First-principles data

α-MoO3, B substitutional on Mo (B_Mo) / r²SCAN+rVV10 (remark: this charge state isn't settled) / shortest B–O bond length, q = +3 1.35 Å / Δr(B) from the lattice site, q = +3 1.48 Å